Calculated properties

TmB2C (R-3m, No. 166) / r2SCAN / ΔH_f: -0.6 eV/atom
SnSrN2 (R-3m, No. 166) / r2SCAN+rVV10 / average volume per atom: 14 Å3/atom
TiHgS2 (P63/mmc, No. 194) / r2SCAN / net magnetization: 0.0 μ_B/atom
Ir2MnSe4 (Fd-3m, No. 227) / r2SCAN, at 300 K with vibrations / r2SCAN volume at room temperature including vibrational effects: 21.20 Å3/atom
Zr2NbC3 (P63/mmc), (10-10) surface / PBEsol / work function: 3.7 eV
AuRb2As (Cmcm, No. 63) / HSE06 with spin-orbit coupling / E_g,dir − E_g (HSE06+SOC): 0.00 eV / E_g(HSE06) − E_g(HSE06+SOC): 0.08 eV
Cd3Tl2Te4 (Ibam, No. 72) / r2SCAN / calculated band-gap energy: 0.9 eV
W2ScC3 (P63/mcm, No. 193) / r2SCAN / ΔH_f: -0.4 eV/atom
calcium magnesium oxide (R-3m, No. 166) / r2SCAN / compression modulus: 136 GPa
Bi3SmO6 (R3, No. 146) / r2SCAN / ΔH_f: -1.8 eV/atom
TaTiO4 (Cmmm, No. 65) / r2SCAN / ΔH_f: -3.1 eV/atom
Sb2Te3 (Pnma) / r2SCAN+rVV10 / net magnetization: 0.0 μ_B/atom
LiNbB4 (Immm), (013) surface / PBEsol / γ_surf: 2.8 J/m²
TeS (P3221, No. 154) / r2SCAN+D4 / shear modulus G: 10 GPa / modulus of elasticity in tension: 25 GPa
YMnFeO5 (Pbam) / r2SCAN+U / maximum atomic magnetic moment μ_max: 3.83 μB / spontaneous magnetization: 0.26 T / FM stabilisation energy against the most favourable competing order: -44 meV per magnetic atom
CdPb2GeTe4 (R-3m, No. 166) / HSE06 / calculated minimum direct band gap: 1.09 eV
In2B3Se3(101) slab (P-1, No. 2) / r2SCAN / γ_surf: 0.2 J/m²
Be2CdHgTe4 (I-42m, No. 121), carriers: holes / PBEsol, with HSE06's band energies / acoustic-phonon contribution to the hole resistivity, to the nearest 5%: 0.00 % / m*_DOS,h (HSE06 bands): 0.25 m0
Bi2CoMnO6 (R3) / r2SCAN+U / shear modulus G: 51 GPa / modulus of elasticity in tension: 134 GPa
CuLi2As (P63/mmc, No. 194) / r2SCAN / average volume per atom: 15 Å3/atom
Zn2SbI (I-42d, No. 122) / r2SCAN / compression modulus: 32 GPa
zinc germanium nitride (I-42d, No. 122), temperature: 300, bands: hse06, carriers: holes, doping: 19 / AMSET (r2SCAN's bands fitted to HSE06's, with spin-orbit coupling) / p-type carrier mobility at room temperature computed with AMSET: 134 cm²/Vs / second-best-axis μ_p at room temperature computed with AMSET: 108 cm²/Vs / relative contribution of polar optical phonons to hole scattering in the pure crystal at room temperature: 87 % / inverse hole lifetime due to polar phonons in the impurity-free crystal at room temperature: 13.4 per ps / μ_h (p = 10¹⁹ cm⁻³, 300 K, AMSET): 49 cm²/Vs / AMSET electrical conductivity at room temperature for a hole concentration of 10¹⁹ cm⁻³: 79 S/cm
scandium(III) selenide (Fddd, No. 70), temperature: 300 / r2SCAN / lattice thermal conductivity κ_L in the c direction at room temperature from the phonon BTE with the r2SCAN functional: 3.83 W/mK
InGeAsSe (R3m, No. 160), temperature: 300, bands: hse06, carriers: electrons, doping: 19 / phonons at Γ and the response to a field (r2SCAN+rVV10) / DC dielectric constant specified in the AMSET settings: 11.2 / effective polar phonon energy: 25 meV